First-principles data

La3NbO7 (space group Cmcm) by PBE0@PBE → calculated energy gap 5.5 eV [experimental value: La3NbO7 (phase not stated): band gap = 3.9 eV (powder)]
MoSeTe (space group Pnma) by DFT-HSE06 → calculated energy gap 1.3 eV
cuprite dicopper oxide by DFT-PBE → calculated energy gap 0.5 eV [experimental value: band gap = 2.2 eV (cuprite)]
NiAs-type magnesium telluride by HSEsol → calculated energy gap 1.5 eV [experimental value: MgTe (phase not stated): band gap = 3.6 eV]
α-quartz silicon dioxide (space group P3121), (0001) face, 9.1 Å slab by HSE06@PBE → calculated energy gap 5.6 eV [experimental value: bulk SiO2 (quartz, P3121): band gap = 9.0 eV (approximate)]
RhCoAs (space group Pnma), (010) face, 3.8 Å slab by DFT-PBE → calculated energy gap 0.0 eV
AgCl (space group P63mc), (10-10) surface, 7.3 Å film by RPBE+D3 → calculated energy gap 1.6 eV [experimental value: bulk AgCl (face-centred cubic, Fm-3m): band gap = 3.3 eV]
rhombohedral antimony(III) selenide, nanosheet, number of layers: 2 by r2SCAN+D3(BJ) → calculated energy gap 0.5 eV [experimental value: bulk Sb2Se3 (phase not stated): band gap = 1.2 eV (direct, approximate value)]